Simulation summary

MoIrSi [F-43m], on the lattice of MoCoSi by DFT-LDA -> DOS within ~0.2 eV of E<sub>F</sub> 0.594 states/eV per atom, average band velocity magnitude at E<sub>F</sub> 4.733 10⁵ m/s
CoPdNiSi6 [Imm2], -0.8% uniaxial strain along [010] by SCAN -> DOS within ~0.2 eV of E<sub>F</sub> 0.142 states/eV per atom
SnSeTe [R3m], on the lattice of MoSeTe by PBE+D3(BJ) -> DOS within ~0.2 eV of E<sub>F</sub> 0.576 states/eV per atom, average band velocity magnitude at E<sub>F</sub> 8.627 10⁵ m/s
InGaAs2 [R-3m] by vdW-DF-cx -> DOS within ~0.2 eV of E<sub>F</sub> 0.568 states/eV per atom
Ba2CaOsO6 [Fm-3m], -1% biaxial strain in the (111) plane by WC (remark: not the ground state) -> DOS within ~0.2 eV of E<sub>F</sub> 0.543 states/eV per atom, spin polarization near E<sub>F</sub> 52.39 %, maximum spin magnetic moment on a single atom 0.857 Bohr magnetons
PbGe<sub>2</sub>SnTe<sub>5</sub> [P3m1] by GGA-PBE -> DOS within ~0.2 eV of E<sub>F</sub> 0.501 states/eV per atom
BaAlSn [P-6m2] by vdW-DF2 -> DOS within ~0.2 eV of E<sub>F</sub> 0.566 states/eV per atom, average band velocity magnitude at E<sub>F</sub> 5.142 10⁵ m/s
Ru<sub>3</sub>Ir [P-3m1], +1% biaxial strain in the (11-20) plane by r²SCAN -> DOS within ~0.2 eV of E<sub>F</sub> 0.826 states/eV per atom, strain energy 6.005 meV per atom, average in-plane stress (tensile positive) 7.080 GPa
PdNiSi [P-62m] by r²SCAN+rVV10 -> DOS within ~0.2 eV of E<sub>F</sub> 0.234 states/eV per atom
simple cubic Bi by AM05+SOC -> DOS within ~0.2 eV of E<sub>F</sub> 0.552 states/eV per atom
AgTlSe<sub>2</sub> [P3m1] by revPBE -> DOS within ~0.2 eV of E<sub>F</sub> 0.264 states/eV per atom, average band velocity magnitude at E<sub>F</sub> 2.619 10⁵ m/s
L12 NbIr<sub>3</sub> by r²SCAN+rVV10 -> DOS within ~0.2 eV of E<sub>F</sub> 0.338 states/eV per atom, average band velocity magnitude at E<sub>F</sub> 6.593 10⁵ m/s, Hill shear modulus 228.7 GPa, Young's modulus (Voigt–Reuss–Hill average) 562.8 GPa, elastic stiffness coefficient c<sub>11</sub> 581.1 GPa, elastic stiffness coefficient c<sub>12</sub> 231.9 GPa
cubic SrNbO<sub>3</sub>, at 5 GPa by RPBE -> DOS within ~0.2 eV of E<sub>F</sub> 0.237 states/eV per atom
Ni<sub>3</sub>IrGe<sub>2</sub>Si<sub>2</sub> [I4mm], -3% uniaxial strain along [110], other dimensions held by optB88-vdW -> DOS within ~0.2 eV of E<sub>F</sub> 0.218 states/eV per atom
TaTi<sub>2</sub>Ni<sub>2</sub>Si<sub>3</sub> [Pm], on the lattice of HfTi2Ni2Si3 by GGA-PBEsol -> DOS within ~0.2 eV of E<sub>F</sub> 0.926 states/eV per atom
Fe<sub>2</sub>OSe [I-4m2] by r²SCAN (remark: not the ground state) -> DOS within ~0.2 eV of E<sub>F</sub> 0.640 states/eV per atom, average band velocity magnitude at E<sub>F</sub> 2.324 10⁵ m/s, spin polarization near E<sub>F</sub> -45.05 %, maximum spin magnetic moment on a single atom 3.071 Bohr magnetons
Co<sub>2</sub>Ni<sub>2</sub>GeSi [P-6m2] by GGA-PBE -> DOS within ~0.2 eV of E<sub>F</sub> 0.703 states/eV per atom, spin polarization near E<sub>F</sub> -17.78 %, maximum spin magnetic moment on a single atom 0.349 Bohr magnetons
Mo<sub>2</sub>Fe [Fmmm] by GGA-PBE (remark: doubtful) -> DOS within ~0.2 eV of E<sub>F</sub> 0.699 states/eV per atom, average band velocity magnitude at E<sub>F</sub> 5.214 10⁵ m/s
beta-NiZn [Pm-3m], -1.2% uniaxial strain along [001] by GGA-PBEsol -> DOS within ~0.2 eV of E<sub>F</sub> 0.568 states/eV per atom, average band velocity magnitude at E<sub>F</sub> 4.883 10⁵ m/s, σ (uniaxial, tension positive) 0.148 GPa
RhPt2 [P-3m1], +0.75% biaxial strain in the (0001) plane by revPBE -> DOS within ~0.2 eV of E<sub>F</sub> 1.912 states/eV per atom, average band velocity magnitude at E<sub>F</sub> 3.522 10⁵ m/s
TiVSi2 [Immm] by r²SCAN -> DOS within ~0.2 eV of E<sub>F</sub> 0.557 states/eV per atom, average band velocity magnitude at E<sub>F</sub> 4.592 10⁵ m/s
InGa<sub>4</sub>AsSb<sub>4</sub> [R3m], -0.5% biaxial strain in the (11-20) plane by GGA-PBE -> DOS within ~0.2 eV of E<sub>F</sub> 0.048 states/eV per atom, strain energy 0.505 meV per atom, average in-plane stress (tensile positive) -0.478 GPa
Ti<sub>2</sub>Ta<sub>2</sub>Si<sub>3</sub>Ge [Pmm2], +1.2% biaxial strain in the (001) plane by GGA-PBEsol -> DOS within ~0.2 eV of E<sub>F</sub> 0.520 states/eV per atom, strain energy 4.523 meV per atom, average in-plane stress (tensile positive) 3.725 GPa
Cd<sub>5</sub>Se<sub>4</sub>Te [C2/m], at 0.5 GPa by GGA-PBEsol -> DOS within ~0.2 eV of E<sub>F</sub> 0.228 states/eV per atom
orthorhombic PtSi [Pnma], +1.5% biaxial strain in the (001) plane by GGA-PBE -> DOS within ~0.2 eV of E<sub>F</sub> 0.241 states/eV per atom, strain energy 5.343 meV per atom, average in-plane stress (tensile positive) 3.640 GPa
TiCoSi [P-62m] by DFT-LDA -> DOS within ~0.2 eV of E<sub>F</sub> 0.722 states/eV per atom
Sn<sub>4</sub>C<sub>3</sub>Ge [P3m1], +0.75% biaxial strain in the (11-20) plane by r²SCAN -> DOS within ~0.2 eV of E<sub>F</sub> 0.255 states/eV per atom
Ti<sub>3</sub>W<sub>4</sub> [Fmmm] by GGA-PBE -> DOS within ~0.2 eV of E<sub>F</sub> 1.214 states/eV per atom
Hf<sub>2</sub>Zr<sub>3</sub>C<sub>5</sub> [R-3m], -1% biaxial strain in the (10-10) plane by GGA-PBE -> DOS within ~0.2 eV of E<sub>F</sub> 0.148 states/eV per atom, strain energy 4.327 meV per atom, average in-plane stress (tensile positive) -5.297 GPa
Ge2VSbTe5 [P3m1] by rev-vdW-DF2 -> DOS within ~0.2 eV of E<sub>F</sub> 0.443 states/eV per atom, spin polarization near E<sub>F</sub> 90.17 %, maximum spin magnetic moment on a single atom 2.104 Bohr magnetons
Ta<sub>2</sub>W<sub>2</sub>Mo [Fmm2], -2.4% uniaxial strain along [001] by rev-vdW-DF2 -> DOS within ~0.2 eV of E<sub>F</sub> 0.555 states/eV per atom, strain energy 8.391 meV per atom, σ (uniaxial, tension positive) -6.767 GPa
SnGe [F-43m] by LDA (VWN) (remark: doubtful) -> DOS within ~0.2 eV of E<sub>F</sub> 0.054 states/eV per atom